First-principles data

Crystal	System	Functional	Remark	avg. NN bond length at the W atom [Å]	Shift of W away from its nominal lattice site [Å]	Mean nearest-neighbour distance at the substitution site in the pristine host [Å]
cubic SrTiO3 (Pm-3m) doped with W on 6.25% of the Ti sites (1.0×10²¹ cm⁻³)	periodic array of neutral dopants, at the undoped r2SCAN lattice, site symmetry m-3m	r²SCAN	not checked against measurements	1.926	0.00	1.953